{"formula": "N vacancy near the Si3N4/Al0.25Ga0.75N interface, polar faces of Al0.25Ga0.75N", "case": "3.9 Å into the Al0.25Ga0.75N from interface 1, the metal face, (0001), of Al0.25Ga0.75N against Si3N4, site bonded to 4 Ga", "xc": "r²SCAN", "remark": "one site in one model; the same calculation in HSE06 missed its lab check", "Fermi level position above the Al0.25Ga0.75N VBM where the stable charge state changes between +3 and +1 [eV]": 0.08, "Fermi level position above the Al0.25Ga0.75N VBM where the stable charge state changes between +1 and 0 [eV]": 2.35, "Fermi level position above the Al0.25Ga0.75N VBM where the stable charge state changes between 0 and -1 [eV]": 2.69}
{"formula": "a Ga vacancy near the interface of SiO2 on the polar faces of Al0.25Ga0.75N", "case": "3.9 Å into the Al0.25Ga0.75N from interface 2, the N face, (000-1), of Al0.25Ga0.75N against SiO2, at a site bonded to 4 N", "xc": "TASK", "remark": "one site in one model; not converged with the cell's size; an unsure charge correction; the same calculation in HSE06 missed its lab check", "Fermi level position above the Al0.25Ga0.75N VBM where the stable charge state changes between -1 and -2 [eV]": 1.30, "Fermi level position above the Al0.25Ga0.75N VBM where the stable charge state changes between -2 and -3 [eV]": 1.64}
{"formula": "N substituting for O near the interface of Al2O3 on Al0.25Ga0.75N(0001)", "case": "2.9 Å into amorphous Al2O3 from interface 2 (N face, (000-1), of Al0.25Ga0.75N), site bonded to 3 Al", "xc": "HISS", "remark": "one site in one model; a metastable level in HSE06; its depth differs with its charge; the same calculation in HSE06 missed its lab check", "Fermi level position above the Al0.25Ga0.75N VBM where the stable charge state changes between +1 and 0 [eV]": 0.45}